formula & case & theory & remark & ΔE_vac (P+ surface minus P− surface) [eV] \\
\hline
a free-standing (111) film of 5 cation layers cut from polar orthorhombic (Pca21) Hf0.5Zr0.5O2 & polar axis c, Hf and Zr in alternate planes, with 5 H2O taken up on each face per 45 Å² cell & LDA on r²SCAN+rVV10 geometries & not checked against measurements; some molecules are loosely bound and turn easily; sensitive to the arrangement of H & -2.43 \\
Pca2_1 HfO₂ (001) slab in vacuum (6 cation layers) & 4 adsorbed H₂O per face in a 26 Å² cell, negative face given 1 H⁺ taken from the positive face, polar direction c & r²SCAN on r²SCAN+rVV10 geometries & not checked against measurements; some molecules are loosely bound and turn easily; sensitive to the arrangement of H & -0.06 \\
unsupported w-GaN(0001) film (P6_3mc, 10 cation layers) & (2×2) surface cell of 35 Å², F⁻ added to the positive face and H⁺ to the negative face, 3 of each & r²SCAN+rVV10 & not checked against measurements; sensitive to the arrangement of H & 3.74 \\
Pca2_1 ZrO₂ (011) slab in vacuum (8 cation layers) & polar direction c, 38 Å² surface cell with 1 H⁺ attached to the negative face and 1 Cl⁻ to the positive face & HSE06 on r²SCAN+rVV10 geometries & not checked against measurements; sensitive to the arrangement of H & 2.79 \\